Simulation summary

At the DFT-LDA level, the (001) surface of Rh2In5 [C2/m] (14.3 Å film) (remark: doubtful: it includes the strain energy of another functional's geometry) shows an E_surf of 1.2 J/m^2.